Computed values

Formula	Space group	Case	Functional	Result
Hg₂SO₄	P2/c	-3% biaxial strain parallel to (001), zero out-of-plane strain	PBE0@PBE	calculated direct band gap 4.804 eV
B3PAsSb	Cm	-	DFT-PBEsol	longitudinal acoustic velocity (polycrystalline average) 7.601 km/s; transverse sound velocity vt of the polycrystalline aggregate 4.844 km/s; Debye temperature from elastic constants 656.2 K